Q: What does r2SCAN give for CsLu₂F₈ (Cmmm)?
A: The energy above hull is 10 meV/atom, the cohesive energy is 5.26 eV/atom and the density is 6.30 g/cm³.

Task: estimate the r2SCAN+rVV10 shifted to the HSE06 gap result for PbIn₂F₄ (I4/mmm).
Answer: refractive index at long wavelengths 2.41, electronic permittivity 5.79, refractive index at 589 nm 2.83, birefringence at long wavelengths 0.404, birefringence at 589 nm 0.796 and onset of direct absorption at 1 per μm 2.59 eV

Q: What does r2SCAN give for Hf4AlGe (P4/mcc)?
A: The electrons per atom (filled shells, Hf 5d) is 3.0, the band centre from the Fermi level (filled shells, Hf 5d) is -1.35 eV, the electrons per atom (filled shells, Al 3p) is 2.5, the band centre from the Fermi level (filled shells, Al 3p) is -2.30 eV, the electrons per atom (filled shells, Ge 4s) is 1.3 and the band centre from the Fermi level (filled shells, Ge 4s) is -9.05 eV.

Task: estimate the r2SCAN+rVV10 result for Sr3GeS4 (Pmm2).
Answer: bulk modulus 51 GPa